Computed values

We ran DFT-r2SCAN on Al2 Ni1 Ru1 (space group #123) and found that its ΘD (elastic) is 572.1 K.
When C1 Hf1 Si1 Zr1 (space group #123) is calculated with DFT-PBEsol, the ΘD (elastic) is 448.6 K.
When AuCuSn2 (space group P-3m1) is calculated with DFT-r2SCAN, the ΘD (elastic) is 218.3 K.
When Al1 B2 N3 (space group #119) is calculated with DFT-PBEsol, the ΘD (elastic) is 1361 K.
When Ni1 Pd1 Sn2 (space group #164) is calculated with DFT-PBEsol, the ΘD (elastic) is 276.2 K.
We ran DFT-PBEsol on Be1 S2 Zn1 (space group #115) and found that its ΘD (elastic) is 476.0 K.
When AlBP2 (space group R3m) is calculated with DFT-PBEsol, the ΘD (elastic) is 689.9 K.
We ran DFT-PBEsol on C1 Hf1 N1 Ti1 (space group #123) and found that its ΘD (elastic) is 674.6 K.
When SnSi3 (space group P3m1) (-2.4% biaxial strain in the (0001) plane) is calculated with DFT-PBEsol, the ΘD (elastic) is 379.5 K.
When B2 RuGa (space group Pm-3m) is calculated with DFT-r2SCAN, the ΘD (elastic) is 440.6 K.
When ZrNbN (space group P3m1) is calculated with DFT-r2SCAN, the ΘD (elastic) is 514.9 K.
When 3C-germanium carbide is calculated with DFT (LDA), the ΘD (elastic) is 740.8 K.
When NbRuSi (space group F-43m) is calculated with DFT-r2SCAN, the ΘD (elastic) is 362.6 K.
When MgTe (space group Cmc21) is calculated with DFT-PBEsol, the ΘD (elastic) is 178.8 K.
When N1 W1 Zr1 (space group #156) is calculated with DFT-r2SCAN, the ΘD (elastic) is 450.0 K.
We ran DFT-PBEsol on Al1 Cu1 (space group #166) and found that its ΘD (elastic) is 400.4 K.